Simulation summary

InAsP6 [R3m] by r2SCAN+rVV10 => density 4.06 g/cm³, energy above competing phases 67 meV/atom, cohesive energy 3.41 eV/atom, states at Fermi level 0.09 per eV per atom
Al17Au18TlS36 [P-3m1] by B3LYP => formation energy -0.9 eV/atom
Pb6La2HfSn2Te13 [P-1], (1-11) surface by r2SCAN+rVV10 => surface energy 0.4 J/m2
LaGaSn [P3m1], interstitial N by DFT-r2SCAN => binding energy of one added N atom 0.79 eV, volume that one added N atom takes up 12.9 Å³, change of the cell's net moment with one N atom added 0.00 μB
CsAsS6 [Pmn2_1] by a learned potential, on slabs that it relaxed and DFT didn't => mean surface energy of the equilibrium shape, from slabs that a learned potential relaxed and DFT didn't 0.17 J/m², share of the equilibrium shape on its main form of face, from slabs that a learned potential relaxed and DFT didn't 27 %, flatness of the equilibrium shape, from slabs that a learned potential relaxed and DFT didn't 1.04, elongation of the equilibrium shape, from slabs that a learned potential relaxed and DFT didn't 1.19, sphericity of the equilibrium shape, from slabs that a learned potential relaxed and DFT didn't 0.93
ferroelectric Ta2Bi2PbO9 by DFT-r2SCAN => calculated band gap 2.8 eV
La8Sc8SbAsSe20Br2 [P1], neutral Sc vacancy by DFT-r2SCAN => change of the net moment by a vacancy 1 μB
Ti6MgN8 [Fm-3m], (100) facet, slab: large by RPBE => adsorption energy of H by RPBE -1.60 eV, adsorption energy of Cl by RPBE -0.97 eV, adsorption energy of H less that of Cl by RPBE -0.63 eV
Pd7B4 [P2_1/c], (011) facet by DFT-r2SCAN => surface energy 1.5 J/m2
SnNi11Zr36N12 [Pmm2] by DFT-r2SCAN => density 7.13 g/cm³, energy above competing phases 15 meV/atom, cohesive energy 6.32 eV/atom, states at Fermi level 0.54 per eV per atom
FeCeGe2 [P-1] by DFT-r2SCAN => formation energy -0.5 eV/atom
Zn2SiS4 [Pnma], (210) facet by r2SCAN+rVV10 => surface energy 0.6 J/m2